| Compound | Symmetry | System | Theory | Result |
|---|---|---|---|---|
| WCoCa$_{2}$O$_{6}$ (10$\bar{1}$) | P2$_{1}$/c | O-terminated, with O beneath | r2SCAN+U | Co magnetic moment (topmost sites, within atomic spheres) 2.47 μ_B |
| wurtzite AlN | P63mc | Al vacancy, in the growth that favours it most | r2SCAN with HSE06 band edges | energy of formation for net charge +3 with the electron chemical potential at the VBM 4.70 eV; energy of formation for net charge -2 with the electron chemical potential at the VBM 12.01 eV; energy of formation for net charge -3 with the electron chemical potential at the VBM 15.19 eV |